DFT results

rev-vdW-DF2 run on substitutional Mn_Al at the coincidence boundary between Al3Sc (111) and two graphene sheets, one solute per 0.87 nm² of interface, 3:16 surface-cell match, rotation angle 30°, graphene under 1.8% and 1.8% in-plane strain (remark: not checked against measurements; an idealized interface, with no sites tried inside the graphene) finished: segregation energy at the most stable site, relative to a substitutional site in bulk Al3Sc (negative = favorable segregation) = 0.34 eV